First-principles data

Compound, Space group, System, Functional, Density of states within about 0.4 eV of the Fermi level [states/eV per atom], Spin polarisation near the Fermi level [%], Net spin moment of the cell [μB], Largest spin moment on one atom [μB]
Ni4PdPt, #216, "neutral vacant Pd site (Va_Pd), 24-atom cell", PBEsol, 1.722, -52.31, 12.06, 0.695